DFT results

When a Sn-for-Ga substitution (SnGa) in BaSrGa4O8 (Imm2, #44) (1 in 8) is calculated with r2SCAN+rVV10, the total spin moment per cell is 1 μ_B and the highest spin moment of any atom is 0.159 μ_B.

When Zn substituting for Al in YAlGeO5 (Pbam) (1 in 4) is calculated with r2SCAN+D3(BJ), the total spin moment per cell is 1 μ_B and the highest spin moment of any atom is 0.302 μ_B.

We ran PBEsol on a neutral Ag monovacancy (VAg) in KAgF4 (I4/mcm, #140) (24-atom cell) and found that its total spin moment per cell is 3 μ_B and its highest spin moment of any atom is 0.582 μ_B.

We ran EV93 on a Ge-for-Ga substitution (GeGa) in NaGaTe2 (I-42d, #122) (1 in 8) and found that its total spin moment per cell is 0.996 μ_B and its highest spin moment of any atom is 0.138 μ_B.

We ran HSE06 on a Sc-for-Pt substitution (ScPt) in isoferroplatinum (FePt3) (1 in 24) (remark: not the ground state; doubtful) and found that its total spin moment per cell is 38.52 μ_B.

When a Rh-for-Sn substitution (RhSn) in kesterite-type Cu2ZnSnS4 (1 in 4) is calculated with PBEsol (remark: doubtful), the total spin moment per cell is 0.991 μ_B and the highest spin moment of any atom is 0.422 μ_B.

We ran optB88-vdW on Na substituting for Ca in CsCaHF2 (P4/mmm) (1 in 6) (remark: doubtful: the moment doesn't fit the electron count, so bands are partly filled on this k-mesh) and found that its total spin moment per cell is 0.789 μ_B and its highest spin moment of any atom is 0.243 μ_B.

We ran PBEsol on Co substituting for Ni in NiCu3 (I4/mmm) (1 in 8) (remark: doubtful) and found that its total spin moment per cell is 1.163 μ_B.

We ran r2SCAN+rVV10 on a Nb-for-Te substitution (NbTe) (3-fold site) in Ga2Te5 (I4/m, #87) (1 in 20) and found that its total spin moment per cell is 1 μ_B and its highest spin moment of any atom is 0.674 μ_B.

When P substituting for O in MoOCl4 (I4) (1 in 4) is calculated with r2SCAN+D3(BJ), the total spin moment per cell is 1 μ_B and the highest spin moment of any atom is 0.285 μ_B.

We ran r2SCAN on an Ag-for-Mg substitution (AgMg) in MgZnSiO4 (Pmc2_1, #26) (1 in 4) and found that its total spin moment per cell is 1 μ_B and its highest spin moment of any atom is 0.412 μ_B.

We ran PBEsol on a Zn-for-Al substitution (ZnAl) (4-fold site) in Al4TiO8 (C2/m, #12) (1 in 12) and found that its total spin moment per cell is 1 μ_B and its highest spin moment of any atom is 0.132 μ_B.

When a Nb-for-Mg substitution (NbMg) (site 2 of 2) in Mg2SiO4 (P-3m1, #164) (1 in 12) is calculated with r2SCAN, the total spin moment per cell is 3 μ_B and the highest spin moment of any atom is 1.706 μ_B.

We ran r2SCAN on a neutral Sn monovacancy (VSn) in CsRbSn2O3 (R-3m, #166) (28-atom cell) (remark: doubtful: the moment doesn't fit the electron count, so bands are partly filled on this k-mesh) and found that its total spin moment per cell is 1.482 μ_B and its highest spin moment of any atom is 0.112 μ_B.

We ran r2SCAN+D3(BJ)-ATM on a neutral Cu monovacancy (VCu) in a sheet of CuF3 (32-atom cell) and found that its total spin moment per cell is 11 μ_B and its highest spin moment of any atom is 1.203 μ_B.

We ran TASK on a S-for-P substitution (SP) (site 5 of 5) in Ba2P7I (P2_1/m, #11) (1 in 28) and found that its total spin moment per cell is 1 μ_B and its highest spin moment of any atom is 0.186 μ_B.